Simulation summary

conversion of adsorbed CH3CH2OH to adsorbed CH2CH2OH plus adsorbed hydrogen on Ru(0001) covered beforehand by 1.3 COD per nm², 1.59 nm² cell, cod: 1,5-cyclooctadiene; RPBE//rev-vdW-DF2 (remark: any barrier to entering the layer is left out); energy of the transition state relative to the gas-phase reactant 1.11 eV
reaction Ir(C2H4)2(Cp)* → Ir(C2H4)2* + (Cp)* on Ir(211) precovered with 7.7 O per nm², surface cell area 1.82 nm²; optB88-vdW//rev-vdW-DF2 (remark: the same calculation in rev-vdW-DF2 missed its lab check on clean surfaces' barriers; the barrier may be too high, as the path starts above the reactants' lowest state; a lower path may have been missed; any barrier to entering the layer is left out; DFT didn't follow the whole path); energy of the transition state relative to the gas-phase reactant -0.90 eV
elementary step CoH(PF3)4* → Co(PF3)4* + H* over Co/Si-terminated CoSi(100) with 20.5 Co adatoms per nm², surface cell area 1.56 nm²; RPBE//rev-vdW-DF2; energy of the transition state relative to the gas-phase reactant 1.14 eV
the reaction Rh(CH2CHCH2)(CO)2* → Rh(CH2CHCH2)(CO)* + CO* on Si-terminated MnP-type RhSi(011) (axes b < a < c) precovered with 7.6 I per nm², 1.58 nm² cell; r2SCAN+rVV10//rev-vdW-DF2 (remark: the same calculation in rev-vdW-DF2 missed its lab check on clean surfaces' barriers); energy of the transition state relative to the gas-phase reactant 0.48 eV
reaction Rh(EtCp)(cod)* → Rh(cyclo[C(CHCH3)CHCHCHCH])(cod)* + H* on Rh(211) precovered with 1.1 (EtCp) per nm², 1.78 nm² cell, cod: 1,5-cyclooctadiene; rev-vdW-DF2 (remark: this method missed its lab check on clean surfaces' barriers); energy of the transition state relative to the gas-phase reactant -1.97 eV; energy of the transition state less that on the clean surface, both relative to the gas 0.77 eV
reaction Mo(CH2CHCH2)Cp(CO)2* → Mo(CH2CCH2)Cp(CO)2* + H* on Mo(321) precovered with 1.8 (Cp) per nm², surface cell area 1.67 nm²; optB88-vdW//rev-vdW-DF2 (remark: the same calculation in rev-vdW-DF2 missed its lab check on clean surfaces' barriers); energy of the transition state relative to the gas-phase reactant -3.60 eV
the reaction TaI5* → TaI4* + I* on Al-terminated Al3Ta(110) precovered with 17.2 Al per nm², 1.4 nm² cell; RPBE//rev-vdW-DF2; energy of the transition state relative to the gas-phase reactant -0.33 eV; energy of the transition state less that on the clean surface, both relative to the gas 0.50 eV
decomposition of chemisorbed or physisorbed SiH3N(CH3)2 to surface-bound SiH2N(CH3)2 and H on Co/Si-terminated CoSi2(110); RPBE//rev-vdW-DF2 (remark: it probably has a faster way to split; DFT didn't follow the whole path); energy of the transition state relative to the gas-phase reactant 0.18 eV
cleavage of fluorine from surface-bound SiF2I2, with SiFI2 and F both staying adsorbed, on Mo5Si3(110) terminated by silicon; RPBE//rev-vdW-DF2 (remark: the path may rise further; only an estimate, as no saddle converged; the top lies below the separated reactants or products); energy of the transition state relative to the gas-phase reactant 0.47 eV